D022 TaAl3 (I4/mmm) by DFT (LDA) => average DOS within approximately ±0.2 eV of the Fermi level 0.162 states/eV per atom, avg. Fermi velocity v_F 3.271 10⁵ m/s
LaN2 (C2/c) by HISS+SOC => average DOS within approximately ±0.2 eV of the Fermi level 0.215 states/eV per atom